compound	space group	case	functional	avg. distance from Ti to its 6 NNs [Å]
HfTiTa2N4	Pmm2	2 + 2 superlattice	PBE	2.207